Relaxed structures from a DFT study of one Sc atom on free-standing pristine monolayer GaSe

They can include metastable forms and reference structures, such as a clean host or a free molecule. Learned potentials proposed many of the starting structures, and made any amorphous part.

A slab (Ga32ScSe32, net moment 1 μB), relaxed in r2SCAN+rVV10:
65
Lattice="15.0029 0 0 -7.5014 12.9929 0 0 0 19" pbc="T T F"
Se 7.17 10.644 6.74
Se 5.509 7.454 7.106
Se 3.578 10.803 7.106
Se 9.331 1.071 7.182
Se 13.092 1.151 7.154
Se 3.655 4.284 7.155
Se 7.46 4.313 7.182
Se 11.217 4.321 7.192
Se 1.777 7.532 7.191
Se 9.409 7.531 7.155
Se -0.094 10.781 7.154
Se 5.613 1.084 7.269
Se -0.045 4.286 7.266
Se -1.947 7.578 7.267
Se 1.766 0.869 7.517
Se -3.994 10.858 7.513
Ga 7.422 8.581 8.082
Ga 5.51 11.898 8.081
Ga 11.201 2.158 8.335
Ga 5.539 5.333 8.326
Ga 9.336 5.39 8.335
Ga 3.675 8.628 8.264
Ga 1.756 11.89 8.325
Ga 7.497 2.173 8.37
Ga -1.921 5.397 8.384
Ga 1.836 5.381 8.384
Ga -0.056 8.659 8.384
Ga -0.054 2.131 8.473
Ga 3.747 2.188 8.463
Ga -3.817 8.651 8.474
Ga -1.863 11.908 8.462
Sc 8.345 11.328 8.906
Ga -4.239 12.72 9.293
Ga 7.51 8.596 10.551
Ga 5.563 11.967 10.551
Ga 3.721 8.655 10.687
Ga 7.508 2.18 10.8
Ga 11.218 2.17 10.767
Ga -1.899 5.41 10.812
Ga 1.878 5.41 10.823
Ga 5.589 5.398 10.759
Ga 9.355 5.398 10.766
Ga -0.01 8.68 10.823
Ga 1.836 11.901 10.759
Ga -0.008 2.171 10.899
Ga 3.768 2.22 10.908
Ga -3.758 8.67 10.901
Ga -1.828 11.912 10.908
Ga -5.383 12.057 11.293
Se 7.47 10.821 11.628
Se 5.644 7.623 11.799
Se 3.79 10.836 11.8
Se 13.077 1.016 11.901
Se 9.376 1.068 11.939
Se 7.48 4.353 11.939
Se 1.89 7.597 11.931
Se 9.285 7.585 11.9
Se 5.665 1.115 12.011
Se 11.218 4.322 11.953
Se -0.026 4.362 11.999
Se 3.761 4.435 12.046
Se -1.87 7.556 11.998
Se 0.087 10.799 12.045
Se 1.883 1.28 12.255
Se -3.582 10.751 12.26

A slab (Ga32ScSe32, net moment 1 μB), relaxed in r2SCAN+rVV10:
65
Lattice="15.0029 0 0 -7.5014 12.9929 0 0 0 19" pbc="T T F"
Se 3.464 10.667 6.944
Se 13.129 1.349 7.07
Se 7.729 10.702 7.068
Se 1.875 1.087 7.248
Se 5.62 1.087 7.234
Se 9.381 1.121 7.248
Se 3.748 4.33 7.235
Se 7.514 4.343 7.237
Se 11.246 4.387 7.216
Se 1.856 7.535 7.208
Se -1.861 7.592 7.244
Se 5.657 7.571 7.247
Se 9.418 7.552 7.217
Se -0.052 10.84 7.207
Se 0.021 4.365 7.256
Se -3.715 10.835 7.257
Sc 5.546 11.867 7.775
Ga 3.742 8.649 8.333
Ga 1.856 11.916 8.333
Ga 0.008 2.2 8.389
Ga 3.756 2.172 8.401
Ga 7.482 2.184 8.393
Ga 11.247 2.223 8.403
Ga -1.88 5.43 8.398
Ga 1.887 5.423 8.414
Ga 5.629 5.396 8.393
Ga 9.394 5.428 8.4
Ga 7.544 8.637 8.403
Ga -3.743 8.656 8.398
Ga 0.019 8.678 8.377
Ga -5.598 11.906 8.389
Ga -1.865 11.922 8.414
Ga 5.94 10.643 10.197
Ga 4.679 12.826 10.195
Ga -0.037 2.185 10.824
Ga 3.731 2.158 10.834
Ga 7.468 2.184 10.822
Ga -1.859 5.449 10.835
Ga 1.896 5.431 10.839
Ga 5.622 5.383 10.822
Ga 9.389 5.425 10.834
Ga -3.715 8.664 10.834
Ga 0.044 8.692 10.812
Ga 3.766 8.667 10.763
Ga -5.634 11.875 10.824
Ga -1.853 11.926 10.839
Ga 1.884 11.927 10.763
Ga 11.217 2.343 10.861
Ga 7.634 8.55 10.86
Se 9.364 1.113 11.938
Se 5.642 7.56 11.938
Se 3.829 10.876 11.888
Se 1.837 1.065 11.959
Se 5.612 1.094 12.001
Se 13.077 1.204 12.019
Se 3.749 4.319 12
Se 7.506 4.338 11.991
Se 0.014 4.354 11.982
Se -1.822 7.615 11.983
Se 1.909 7.604 11.982
Se 7.576 10.73 12.02
Se -3.728 10.835 11.981
Se 0.034 10.851 11.983
Se 11.254 4.441 12.056
Se 9.469 7.533 12.055

A slab (Ga32ScSe32, net moment 1 μB), relaxed in r2SCAN+rVV10:
65
Lattice="15.0029 0 0 -7.5014 12.9929 0 0 0 19" pbc="T T F"
Se 8.081 10.602 6.63
Sc 5.813 11.786 6.71
Se 13.136 1.329 7.066
Se 3.487 10.744 7.106
Se 3.757 4.354 7.25
Se -1.85 7.578 7.245
Se 1.89 1.108 7.279
Se 5.648 1.102 7.264
Se 7.517 4.341 7.256
Se 11.25 4.33 7.305
Se 0.025 4.351 7.293
Se 9.4 7.538 7.291
Se 1.856 7.57 7.321
Se 5.604 7.607 7.279
Se -3.632 10.848 7.293
Se 0.007 10.855 7.349
Se 9.379 1.084 7.358
Ga 7.456 8.853 8.311
Ga -5.611 11.869 8.31
Ga -0.009 2.171 8.415
Ga 3.785 2.197 8.417
Ga -1.867 5.431 8.433
Ga 1.889 5.413 8.449
Ga 5.643 5.414 8.41
Ga 9.382 5.419 8.447
Ga -3.729 8.643 8.402
Ga 7.481 2.208 8.455
Ga 11.283 2.166 8.454
Ga -0.02 8.66 8.464
Ga 3.745 8.683 8.457
Ga 1.858 11.93 8.53
Ga -1.84 11.958 8.482
Ga 5.642 10.894 9.142
Ga 3.766 2.198 10.847
Ga 5.627 5.431 10.84
Ga -3.736 8.662 10.828
Ga 7.509 8.796 10.782
Ga -5.719 11.881 10.782
Ga -0.057 2.156 10.857
Ga 7.475 2.201 10.887
Ga 11.285 2.175 10.899
Ga -1.88 5.439 10.867
Ga 1.882 5.418 10.867
Ga 9.359 5.424 10.861
Ga -0.028 8.665 10.894
Ga 3.741 8.78 10.919
Ga -1.89 11.958 10.891
Ga 1.887 11.879 10.986
Ga 5.466 11.947 11.267
Se 1.865 1.072 11.915
Se 5.656 7.638 11.915
Se 9.359 7.616 11.944
Se -3.802 10.852 11.941
Se 9.369 1.115 12.017
Se -0.003 4.329 12.001
Se 3.76 4.354 12.025
Se 7.485 4.365 12.043
Se 11.242 4.356 12.018
Se 1.866 7.58 12.011
Se 5.609 1.121 12.061
Se -1.895 7.587 12.053
Se -0.053 10.835 12.059
Se 13.115 1.203 12.205
Se 7.55 10.839 12.155
Se 3.579 10.769 12.37

A slab (Ga32ScSe32, net moment 1 μB), relaxed in r2SCAN+rVV10:
65
Lattice="15.0029 0 0 -7.5014 12.9929 0 0 0 19" pbc="T T F"
Se -3.653 10.768 6.942
Se -0.084 10.767 6.944
Se 5.633 1.071 7.008
Se 0.006 4.286 7.018
Se 3.771 4.335 6.999
Se 7.495 4.335 6.998
Se 11.259 4.285 7.016
Se -1.869 7.512 7.015
Se 1.873 7.552 7.018
Se 5.631 7.619 7.042
Se 9.392 7.552 7.018
Se 3.628 10.808 6.979
Se 7.633 10.808 6.979
Se 13.137 0.987 7.111
Se 1.912 1.076 7.063
Se 9.355 1.074 7.062
Ga -5.451 11.848 8.138
Ga 1.714 11.848 8.141
Ga 0.014 2.147 8.237
Ga 11.253 2.143 8.236
Ga 3.788 2.182 8.178
Ga 7.48 2.182 8.177
Ga -1.87 5.357 8.187
Ga 1.881 5.385 8.161
Ga 5.633 5.431 8.166
Ga 9.385 5.383 8.16
Ga -3.725 8.627 8.164
Ga -0.013 8.627 8.164
Ga 3.725 8.683 8.176
Ga 7.539 8.683 8.174
Ga -1.868 11.89 8.165
Ga 4.376 12.264 8.802
Ga 6.897 12.268 8.806
Ga 3.779 2.169 10.607
Ga 7.487 2.17 10.606
Ga -1.87 5.386 10.622
Ga 1.884 5.396 10.587
Ga 5.632 5.402 10.599
Ga 9.382 5.395 10.585
Ga 3.734 8.639 10.611
Ga 7.53 8.634 10.609
Ga -3.732 8.656 10.6
Ga -0.007 8.654 10.601
Ga -5.574 11.885 10.595
Ga -1.871 11.886 10.599
Ga 1.831 11.88 10.599
Ga 0.017 2.176 10.668
Ga 11.249 2.176 10.666
Sc 5.628 11.999 11.225
Se 1.866 7.541 11.743
Se 9.399 7.541 11.741
Se 1.909 1.057 11.753
Se 5.633 1.062 11.763
Se 9.357 1.056 11.751
Se 3.761 4.33 11.766
Se 7.505 4.33 11.765
Se 0.038 4.367 11.791
Se 11.226 4.366 11.792
Se -1.87 7.558 11.755
Se 5.632 7.575 11.75
Se -3.698 10.803 11.782
Se -0.045 10.801 11.784
Se 3.528 10.69 11.936
Se 7.732 10.691 11.925
Se 13.134 1.409 12.058

A slab (Ga32ScSe32, net moment 1 μB), relaxed in r2SCAN+rVV10:
65
Lattice="15.0029 0 0 -7.5014 12.9929 0 0 0 19" pbc="T T F"
Se 8.005 10.422 6.684
Se 13.813 0.468 7.07
Se -3.532 10.75 7.142
Se 2.062 1.167 7.152
Se 9.559 7.298 7.192
Se 5.586 7.541 7.176
Se 5.649 1.071 7.283
Se 0.03 4.288 7.311
Se 3.793 4.333 7.259
Se -1.796 7.444 7.294
Se 1.949 7.607 7.305
Se 0.054 10.781 7.291
Se 9.21 1.097 7.377
Se 11.344 4.045 7.39
Se 7.525 4.295 7.364
Se 3.859 10.988 7.467
Ga -5.462 11.897 8.045
Ga 7.645 8.458 8.1
Ga 0.084 2.034 8.347
Ga -3.679 8.587 8.336
Ga 3.827 2.18 8.43
Ga 1.92 5.409 8.42
Ga 5.631 5.428 8.426
Ga 0.038 8.616 8.446
Ga -1.81 11.894 8.427
Ga 9.496 5.234 8.495
Ga -1.858 5.286 8.509
Ga 3.833 8.739 8.466
Ga 1.814 11.921 8.528
Ga 7.406 2.157 8.558
Ga 12.179 0.102 8.728
Sc 6.769 11.253 8.725
Ga 10.885 2.12 8.826
Ga -5.578 11.979 10.509
Ga 7.454 8.59 10.556
Ga -0.095 2.177 10.795
Ga 1.886 5.436 10.849
Ga -3.757 8.661 10.76
Ga 3.732 2.192 10.851
Ga -1.92 5.407 10.946
Ga 5.605 5.423 10.857
Ga 9.381 5.423 10.921
Ga -0.009 8.671 10.873
Ga 3.753 8.719 10.886
Ga -1.912 11.923 10.858
Ga 7.422 2.159 10.994
Ga 1.778 11.957 10.98
Ga 5.267 12.255 10.97
Ga 10.983 2.393 11.212
Se 7.37 10.915 11.443
Se 1.811 1.022 11.857
Se 5.678 7.633 11.942
Se 9.299 7.685 11.887
Se -3.872 10.838 11.869
Se 0.023 4.326 11.998
Se 3.738 4.347 12.036
Se -1.906 7.616 12.008
Se 1.884 7.599 12.025
Se 5.518 1.062 12.088
Se 7.465 4.373 12.065
Se -0.093 10.811 12.073
Se 3.661 10.861 12.136
Se 13.033 1.318 12.206
Se 9.206 1.06 12.284
Se 11.201 4.559 12.316

A slab (Ga32ScSe32, net moment 1 μB), relaxed in r2SCAN+rVV10:
65
Lattice="15.0029 0 0 -7.5014 12.9929 0 0 0 19" pbc="T T F"
Se -3.583 10.768 6.636
Se 1.884 1.208 6.79
Se 7.449 10.836 6.847
Se 9.39 1.119 6.944
Se 0.048 10.833 6.949
Se 5.629 1.111 6.989
Se -0.001 4.33 7.004
Se 3.758 4.356 6.986
Se 7.514 4.364 6.962
Se 11.239 4.353 6.979
Se -1.871 7.581 6.996
Se 1.891 7.586 6.953
Se 13.135 1.071 7.086
Se 5.643 7.616 7.062
Se 9.344 7.637 7.093
Se 3.797 10.85 7.06
Ga -5.472 11.953 7.733
Ga -1.893 11.877 8.022
Ga 0.054 2.155 8.144
Ga 3.713 2.174 8.104
Ga 7.523 2.2 8.118
Ga -1.886 5.418 8.138
Ga 1.877 5.438 8.138
Ga 5.641 5.424 8.144
Ga 0.024 8.664 8.113
Ga -3.745 8.781 8.09
Ga 1.887 11.957 8.113
Ga 11.234 2.197 8.156
Ga 9.372 5.428 8.166
Ga 3.733 8.661 8.176
Ga 7.494 8.798 8.223
Ga 5.715 11.88 8.218
Ga -5.643 10.897 9.859
Ga 3.716 2.162 10.55
Ga 7.518 2.206 10.55
Ga 0.016 8.658 10.543
Ga -1.862 11.926 10.479
Ga 1.84 11.956 10.523
Ga 0.006 2.168 10.587
Ga 11.215 2.196 10.586
Ga -1.892 5.412 10.555
Ga 1.864 5.429 10.571
Ga 5.616 5.415 10.558
Ga 9.357 5.412 10.595
Ga 3.725 8.641 10.602
Ga -3.751 8.688 10.552
Ga 7.535 8.842 10.694
Ga 5.608 11.868 10.689
Se 5.62 1.083 11.647
Se 9.352 1.1 11.74
Se 13.11 1.106 11.723
Se -0.028 4.348 11.71
Se 3.748 4.327 11.699
Se 7.483 4.34 11.75
Se 5.595 7.534 11.716
Se -1.861 7.567 11.684
Se 9.394 7.605 11.725
Se 3.632 10.847 11.711
Se -0.007 10.854 11.656
Se 11.243 4.352 11.755
Se 1.847 7.576 11.76
Se 1.863 1.324 11.937
Se -3.478 10.738 11.916
Sc -5.806 11.781 12.296
Se 6.926 10.6 12.364

A slab (Ga32ScSe32, net moment 1 μB), relaxed in r2SCAN+rVV10:
65
Lattice="15.0029 0 0 -7.5014 12.9929 0 0 0 19" pbc="T T F"
Se 5.479 7.488 6.739
Se 9.548 7.486 6.739
Se 3.685 4.284 6.952
Se 7.512 4.296 6.989
Se 11.339 4.284 6.954
Se -1.832 7.601 6.998
Se 1.855 7.602 6.998
Se 0.011 10.876 7.042
Se 5.617 1.105 7.058
Se 9.408 1.106 7.059
Se 0.011 4.325 7.064
Se -3.782 10.92 7.1
Se 3.804 10.921 7.101
Se 1.865 1.058 7.2
Se 13.16 1.059 7.2
Se 7.513 10.87 7.362
Ga 7.515 8.394 7.704
Ga 5.605 5.387 8.089
Ga 9.417 5.388 8.092
Ga -3.741 8.679 8.096
Ga 3.764 8.68 8.096
Ga 3.765 2.218 8.238
Ga 7.512 2.166 8.199
Ga 11.26 2.218 8.239
Ga -1.876 5.428 8.174
Ga 1.898 5.428 8.173
Ga 0.012 8.7 8.184
Ga -1.852 11.951 8.231
Ga 1.873 11.951 8.231
Ga 0.012 2.212 8.309
Ga -5.549 11.948 8.448
Ga 5.573 11.948 8.448
Ga 7.513 7.071 9.702
Sc 7.516 9.864 10.088
Ga 5.625 5.417 10.534
Ga 9.405 5.417 10.537
Ga -3.754 8.738 10.522
Ga 3.778 8.739 10.522
Ga 7.513 2.179 10.629
Ga -1.88 5.479 10.613
Ga 1.904 5.48 10.612
Ga 0.011 8.724 10.613
Ga 0.012 2.267 10.732
Ga 3.797 2.293 10.672
Ga 11.23 2.292 10.672
Ga -1.854 11.971 10.662
Ga 1.875 11.971 10.662
Ga -5.578 12.032 10.918
Ga 5.602 12.031 10.918
Se 5.777 7.789 11.483
Se 9.249 7.79 11.482
Se 7.514 4.355 11.73
Se -1.89 7.656 11.73
Se 1.913 7.657 11.729
Se 5.641 1.141 11.816
Se 9.384 1.141 11.816
Se 11.266 4.449 11.843
Se 0.013 4.457 11.807
Se 3.762 4.451 11.841
Se -3.673 10.838 11.841
Se 3.695 10.838 11.84
Se 0.011 10.876 11.807
Se 1.943 1.261 11.891
Se 13.083 1.261 11.89
Se 7.513 11.218 12.261

A slab (Ga32ScSe32, net moment 1 μB), relaxed in r2SCAN+rVV10:
65
Lattice="15.0029 0 0 -7.5014 12.9929 0 0 0 19" pbc="T T F"
Se 7.01 10.436 6.626
Sc -5.833 11.807 6.709
Se 1.932 1.35 7.108
Se -3.545 10.695 7.062
Se 11.266 4.312 7.25
Se 1.859 7.557 7.245
Se 9.375 1.063 7.255
Se 13.16 1.088 7.279
Se -0.001 4.349 7.323
Se 3.768 4.31 7.35
Se 7.503 4.301 7.264
Se -1.873 7.545 7.292
Se 5.582 7.464 7.293
Se 9.388 7.553 7.278
Se -0.003 10.828 7.303
Se 3.702 10.827 7.292
Se 5.623 1.08 7.357
Ga 7.455 8.67 8.308
Ga 5.817 11.854 8.311
Ga 11.241 2.149 8.41
Ga -1.886 5.401 8.449
Ga 9.384 5.367 8.417
Ga 0.008 8.645 8.432
Ga -3.745 8.666 8.412
Ga 3.72 8.653 8.401
Ga 1.874 11.901 8.445
Ga 0.018 2.157 8.459
Ga 3.774 2.169 8.53
Ga 7.545 2.16 8.455
Ga 1.881 5.431 8.465
Ga 5.647 5.358 8.482
Ga -1.894 11.882 8.451
Ga -6.514 12.403 9.141
Ga 11.263 2.155 10.841
Ga 9.394 5.384 10.846
Ga 3.74 8.648 10.827
Ga 7.52 8.758 10.78
Ga 5.736 11.835 10.782
Ga 0.105 2.115 10.921
Ga 7.543 2.17 10.887
Ga -1.878 5.406 10.867
Ga 1.889 5.436 10.894
Ga 5.672 5.402 10.891
Ga -3.735 8.716 10.855
Ga 0.021 8.653 10.865
Ga -1.888 11.877 10.897
Ga 1.889 11.92 10.86
Ga 3.715 2.171 10.987
Ga -5.52 12.034 11.27
Se 13.16 1.026 11.916
Se 5.67 7.612 11.94
Se 9.369 7.594 11.914
Se 3.788 10.824 11.943
Se 5.654 1.072 12.017
Se 9.411 1.079 12.043
Se 0.002 4.339 12.012
Se 11.264 4.311 12.025
Se -1.88 7.583 11.999
Se 0.022 10.823 12.017
Se 7.54 4.327 12.061
Se 3.781 4.373 12.059
Se 1.888 7.593 12.053
Se -3.645 10.778 12.203
Se 7.483 10.779 12.156
Se 1.909 1.262 12.374
